Simulation summary

At the HSE06 level, a Ga atom occupying a Zn lattice site in CsCl-type ZrZn (1/16 substitution) (remark: doubtful: it includes the strain energy of another functional's geometry) shows a substitution energy of -0.51 eV.